Computed values

| Crystal | Space group | System | Functional | Remark | Result |
|---|---|---|---|---|---|
| short-circuited Ru(0001)/Hf0.5Zr0.5O2(111)/Ru(0001) capacitor with a polar Pca2_1 film | - | 6 cation layers, ordered alloy, hcp Ru strained to match the film, abrupt interfaces, single domain, P referenced to cubic fluorite, 1/2 extra O per outermost cation at the top interface, P pointing toward that interface | TASK on r²SCAN+rVV10 geometries | not checked against measurements | out-of-plane electric field in the film (negative if it opposes the polarization) 4.1 MV/cm |
| gas-phase oxidative addition Ru(C2H5)Cp(CO) + SiH2Cl2 → Ru(SiH2Cl)(C2H5)CpCl(CO) | - | - | ωB97M-V//ωB97X-D3(BJ) | this method missed its lab check on activation energies; part of the path wasn't followed, so the barrier may be higher | activation enthalpy at 298 K (from separated reactants, singlet path) 14.2 kJ/mol |
| zinc-blende InP | F-43m | Sc on In's site, neutral | DFT-PBEsol | - | distance from Sc to P (the 4 nearest P) 2.54 Å; stretching force constant between Sc and P (the 4 nearest P) 5.8 eV/Å² |
| orthorhombic Al2CuIr | Cmme | r2SCAN-optimized geometry with lattice parameters a < c < b | r²SCAN + SOC | - | ballistic conductance per area (across the (001) plane) 0.0618 ×10¹⁵ S/m²; ballistic conductance per area (across the (100) plane) 0.111 ×10¹⁵ S/m²; ballistic conductance per area (across the (010) plane) 0.102 ×10¹⁵ S/m²; ballistic conductance per area (across the (110) plane) 0.116 ×10¹⁵ S/m²; ballistic conductance per area (across the (101) plane) 0.103 ×10¹⁵ S/m²; ballistic conductance per area (across the (011) plane) 0.0795 ×10¹⁵ S/m² |
| amorphous SiO2 surface model (OH coverage = 4.1 nm⁻²) | - | band of the torsion of CH3 bonded to N (mixed with the rock of CH3 bonded to N; one mode per cell) at the reacting site before the step O-H* + O-Hf(C5H5)(NMe2)2* → (O)2Hf(C5H5)(NMe2)* + HNMe2 (earlier: HfCp(NMe2)3 binds at O-H and loses NMe2 as HNMe2), cell area 1.5 nm² | DFT-PBEsol | not checked against measurements; one small patch, and a learned potential made the glass | infrared intensity (per cell, field normal to the surface) 0.2 km/mol |
| gas-phase reaction SnF2 → SnF + F | - | - | PBE0-D3(BJ) | - | Sn-F distance to the leaving ligand in the reactant 1.934 Å; total Wiberg-Mayer bond order to the leaving ligand 0.67; relaxed force constant of the bond that breaks 339 N/m; Bader charge on the leaving ligand in the reactant -0.74 e; electronic dissociation energy to unrelaxed fragments 514 kJ/mol |
| B33 NiHf | - | r2SCAN-optimized geometry with lattice parameters a < c < b | r²SCAN + Boltzmann transport with a constant mean free path | this method missed its lab check; the bands' parts of the mean Hall coefficient nearly cancel, so unequal scattering could change even its sign | apparent carrier density from the size of the mean Hall coefficient at 295 K 18.7 ×10²² cm⁻³; Hall mobility at 295 K per nm of mean free path 0.234 cm²/(V s) |
| 4H-SiC | - | nearest-neighbor B_C–H_i pair, 4H polytype, charge -1, spin 1/2, on the quasi-cubic site of C, about Cs symmetry, nucleus: B with 1 H at 1.31 Å and 4 Si at 1.93 to 1.99 Å, part of the defect, 1.31 Å from the atom with the most spin | DFT-HSE06 | this charge is never the stable one; rough, as it's sensitive to the k-mesh; in a test radical the isotropic part was over 25% off the all-electron value | isotropic ¹¹B hyperfine coupling a 21.7 MHz; axial ¹¹B hyperfine coupling b (A∥ = a + 2b) 2.96 MHz |
| Co on the Ru site at the Σ3 (112)[1-10] symmetric tilt grain boundary of CsCl-type RuAl | - | 2.29 solute atoms/nm² | LDA + Landauer transport | the same calculation in r2SCAN missed its lab check on pure metals' clean boundaries; what a magnetic solute adds depends strongly on the functional; the functionals differ on the solute's moment; may not be converged | specific resistance added to the clean boundary's 0.14 fΩ m²; specific resistance 0.758 fΩ m²; mean electron reflection probability 50.9 %; Landauer conductance per area 0.6717 ×10¹⁵ S/m² |
| gas-phase reaction Mo(OEt)6 + H2O → Mo(OH)(OEt)5 + EtOH | - | - | ωB97M-V//PBE0-D3(BJ) | not checked against measurements; the barrier from the reactants' complex may be much higher | activation enthalpy at 298 K (one step, from separated reactants) 59.1 kJ/mol; Gibbs energy of activation at 298 K and 1 bar (one step, from separated reactants) 111 kJ/mol; Gibbs energy of activation at 500 K and 1 bar (one step, from separated reactants) 146 kJ/mol; Gibbs energy of activation at 700 K and 1 bar (one step, from separated reactants) 180 kJ/mol |
| polar orthorhombic (Pca21) Hf0.5Zr0.5O2 with Ba on 6.25% of the cation sites and compensating vacancies on 3.12% of the O sites | - | stress-free, one quasi-random Hf15Zr15Ba2O62 cell, single domain, axis 1 the long one and 3 along the polarization as counted from fluorite | r²SCAN+rVV10 | - | clamped-ion piezoelectric constant e33 0.55 C/m²; internal-strain part of the piezoelectric constant e33 -2.12 C/m²; clamped-ion elastic constant C33 406 GPa |
| the second transition state in the aqueous cleavage of the Si-O bond of Si(OH)3-OPO(OH)2 (a cluster model of phosphosilicate glass) by HF2⁻ | - | 3 further explicit waters, etchant at 1 mol/L, associative path; at this point: Si-O breaks | ωB97M-V/SMD//B3LYP-D4 | - | Si-O Wiberg bond order (bond to the leaving group) 0.25; intrinsic atomic orbital charge on the central Si 1.94 e; intrinsic atomic orbital charge on the leaving O -0.99 e |
| pristine copper (111) substrate | - | F atom (bonded to 3 Cu of the surface; one of 2 alike) of reacted NF3 (split into FN (on Cu) and 2 × F (on Cu)), coverage = 1.14/nm2 | r²SCAN ΔSCF on r²SCAN+rVV10 geometries | its lab check passed, but had no case like this; other products may be lower | core-level F 1s binding energy (from the Fermi level, calibrated to one measured line) 682.98 eV |
| HfO2/N-incorporated SiO2 on (001) silicon | - | Si dangling bond (backed by three Si) (charge 0; spin moment 1 μB; 1.1 Å into the Si from the Si/SiO2 interface at the channel's upper face; nearest its centre are Si at 0.0 Å, Si at 2.3 Å and Si at 2.3 Å) in a stack | PBEsol on HSE06 geometries | atoms' shifts narrowly missed their lab check; one small model of the interface | initial-state Si 2p binding-energy shift caused by the defect (one atom 0.0 Å from the defect's centre) 0.27 eV; initial-state Si 2p binding-energy shift caused by the defect (one atom 2.3 Å from the defect's centre, the 3rd highest in value of 3 sorts there) -0.11 eV; initial-state Si 2p binding-energy shift caused by the defect (one atom 2.3 Å from the defect's centre, the 2nd highest in value of 3 sorts there) 0.01 eV; initial-state Si 2p binding-energy shift caused by the defect (one atom 2.3 Å from the defect's centre, the highest in value of 3 sorts there) 0.26 eV; initial-state O 1s binding-energy shift caused by the defect (one atom 2.9 Å from the defect's centre) -0.01 eV; initial-state O 1s binding-energy shift caused by the defect (one atom 3.2 Å from the defect's centre) 0.12 eV |
| amorphous phase of In-Ga-Zn-O with 5:1:6 cation stoichiometry | - | O atom (bonded to 1 Ga and 3 Zn; 2.75 Å from the defect) at an O vacancy holding one H (charge +1; as H on metal; the missing O was bonded to 1 In, 1 Ga and 1 Zn; nearest metals Ga at 1.8 Å, In at 2.0 Å, Zn at 2.8 Å, In at 3.4 Å and Zn at 3.7 Å) | DFT-r2SCAN | such values missed their lab check; a learned potential made the glass | quadrupole coupling C_Q of ¹⁷O 4.15 MHz; field-gradient asymmetry η 0.50 |
| SiF2I2 adspecies on the Si termination of C54 TiSi2(111) | - | - | rev-vdW-DF2 | this method missed its lab check | adsorption energy (negative if bound) -0.46 eV; formation energy (against HF(g), SiH4(g), HI(g) and H2(g)) -4.22 eV |
| clean silicon (001) 2×1 surface under an equibiaxial in-plane strain of −1.5% | - | reaction GeH4(g) → GeH3* + H* (dissociative adsorption) at the two atoms of one dimer (bare Si and bare Si), 2.29 nm² surface cell | transition-state theory on RPBE//r²SCAN+rVV10 | r2SCAN+rVV10 missed its lab check on barriers | log10 of the rate of crossing the barrier in s⁻¹ (from the gas at 1 Torr, per free site, 400 °C) -0.2; log10 of the rate of crossing the barrier in s⁻¹ (from the gas at 1 Torr, per free site, 600 °C) 0.5; log10 of the rate of crossing the barrier in s⁻¹ (from the gas at 1 Torr, per free site, 800 °C) 1.1; log10 of the rate of crossing the barrier in s⁻¹ (from the gas at 1 Torr, per free site, 1000 °C) 1.4 |
| the reaction CHC* + O* → C2* + OH* on Pt(111) | - | - | optB88-vdW//rev-vdW-DF2 | the same calculation in rev-vdW-DF2 missed its lab check | activation barrier from the separately adsorbed reactants 1.48 eV |
| a free-standing (100) film of 10 cation layers cut from tetragonal (P42/nmc) Hf0.5Zr0.5O2 | - | indexed on a 3.6 × 3.6 × 5.2 Å cell, Hf and Zr in alternate planes, bare | r²SCAN+rVV10 | not checked against measurements; it may have no barrier to the lower form; only metastable | surface stress along the cell's 5.18 Å edge (positive if tensile) 1.92 N/m; surface stress perpendicular to the cell's 5.18 Å edge (positive if tensile) 8.64 N/m; magnitude of the shear surface stress along the cell's 5.18 Å edge 0.16 N/m |
| MoOBr3 adsorbed on Si-terminated tetragonal MoSi2(112) | - | - | optB88-vdW//rev-vdW-DF2 | the same calculation in rev-vdW-DF2 missed its lab check on binding energies; some starts fell apart, so it may be short-lived | harmonic free energy of adsorption at 10 Pa (200 °C) -2.09 eV; harmonic free energy of adsorption at 10 Pa (300 °C) -1.78 eV; harmonic free energy of adsorption at 10 Pa (400 °C) -1.47 eV |
| single V atom on freestanding monolayer h-BN with one N vacancy | - | - | r²SCAN+rVV10 | this method missed its lab check; a lower state that displaces an atom of the sheet isn't counted | binding energy (at its deepest site, against the free atom, positive if bound) 2.61 eV; energy relative to bulk V (at its deepest site) 2.30 eV; energy relative to an adatom on the pristine sheet (at its deepest site) -1.94 eV |
| one Bi atom on free-standing graphene with a four-atom hole (one C and its three neighbours) | - | at the transition state for passing through | r²SCAN+rVV10 | - | distance from the sheet's mid-plane 0.02 Å; Bader charge of Bi 1.02 e; Hirshfeld moment of Bi 0.21 μB; net spin moment 3 μB; shortest Bi-C distance 2.12 Å; deformation energy of the sheet 4.19 eV |
| a free-standing (001) film of 6 cation layers cut from polar orthorhombic (Pca21) HfO2 | - | polar axis c, with 1 HCl taken up on each face per 26 Å² cell, faces named by its polarization as cut | r²SCAN+rVV10 | not checked against measurements; the film left that phase as it relaxed, and what it became depends on the search | mean cation Bader charge in cation layer 1 (counted from the polarization's positive face) 2.60 e; mean cation Bader charge in cation layer 2 (counted from the polarization's positive face) 2.65 e; mean cation Bader charge in cation layer 3 (counted from the polarization's positive face) 2.65 e; mean cation Bader charge in cation layer 4 (counted from the polarization's positive face) 2.65 e; mean cation Bader charge in cation layer 5 (counted from the polarization's positive face) 2.65 e; mean cation Bader charge in cation layer 6 (counted from the polarization's positive face) 2.61 e |
| WCl + O channel of gas-phase WOCl dissociation | - | - | ωB97M-V//ωB97X-D3(BJ) | not checked against measurements | bond dissociation energy at 0 K 7.45 eV |
| stack of h-BN on monolayer MoS2 | - | interface no. 2 | HSE06+D3(BJ) | this method missed its lab check | valence band offset (VBM of monolayer MoS2 less that of h-BN) 0.40 eV; conduction band offset (CBM of h-BN less that of monolayer MoS2) 3.01 eV |
| gas-phase dissociative electron attachment e⁻ + GeMe3(Me-amd) → GeMe2(Me-amd) + CH3⁻ | - | Me-amd: N,N'-dimethylacetamidinato | ωB97M-V//ωB97X-D3(BJ) | not checked against measurements | thermochemical threshold energy at 0 K 3.36 eV |
| gaseous W(OMe)2⁻ | - | quartet, anion of: dimethoxotungsten | ωB97X-D3(BJ) | the ion is at best metastable | zero-point energy 2.217 eV |
| a-In-Zn-O (cation ratio In:Zn = 1:2) | - | O atom (neighbours Zn at 1.98 Å (which has 4 O), In at 2.11 Å (6 O), In at 2.13 Å (4 O), Zn at 2.26 Å (5 O); 2.56 Å from the defect) at an O vacancy (charge +1; the missing O was bonded to 4 In; nearest metals In at 1.9 Å, In at 2.0 Å, In at 2.5 Å, Zn at 2.9 Å and In at 3.0 Å) | LAK on r²SCAN geometries | not checked against measurements; a learned potential made the glass; it may ionize in a larger cell; this form is never the stable one in HSE06 | isotropic ¹⁷O hyperfine coupling -68.9 MHz; principal ¹⁷O hyperfine value (smallest in size) -57.8 MHz; principal ¹⁷O hyperfine value (middle in size) -58.3 MHz; principal ¹⁷O hyperfine value (largest in size) -90.6 MHz |
| gaseous GaCl(OiPr) | - | name: chloro(isopropoxo)gallium | binary-encounter-Bethe (BEB) theory on Hartree-Fock orbitals with an ωB97M-V threshold | not checked against measurements | total electron-impact ionization cross section at 10 eV 0.144 Å²; total electron-impact ionization cross section at 12 eV 0.354 Å²; total electron-impact ionization cross section at 15 eV 1.62 Å²; total electron-impact ionization cross section at 20 eV 4.85 Å²; total electron-impact ionization cross section at 30 eV 9.63 Å²; total electron-impact ionization cross section at 50 eV 13.8 Å² |
| cubic CeO2 | Fm-3m | CaF2-type, under uniaxial tensile stress along [110] | DFT-r2SCAN | - | transverse strain (perpendicular to the load and to [001], at 1% tensile strain) -0.6 %; transverse strain (perpendicular to the load and to [001], at 2.5% tensile strain) -1.4 %; transverse strain (perpendicular to the load and to [001], at 5% tensile strain) -2.6 %; transverse strain (perpendicular to the load and to [001], at 7.5% tensile strain) -3.6 %; transverse strain (perpendicular to the load and to [001], at 10% tensile strain) -4.5 %; transverse strain (perpendicular to the load and to [001], at 12.5% tensile strain) -5.3 % |
| clean (110) surface of molybdenum | - | reaction Mo(C6H6)2 → C12H11Mo* + H* (by C-H scission) at a full inhibitor layer of butanethiol (bound by BuSH → C4H9S* + ½ H2; 5.9 per nm²), 1.54 nm² supercell | optB88-vdW//r²SCAN+rVV10 | not checked against measurements; from a constrained structure, not a true saddle; the inhibitors move aside, over an unknown barrier | activation barrier (from the adsorbed state) 7.03 eV |
| anatase TiO2 | - | (101) film at +0.5% biaxial strain, space group C2/m, the ideal anatase cell's axes, single domain at 0 K and fixed strain | r²SCAN+rVV10 with PBEsol's Born charges and ε∞ | this method missed its lab check | mean static permittivity 49.3; static permittivity normal to the film 51.4; static permittivity along a 56.1; static permittivity along b 63.7; static permittivity along c 28.1 |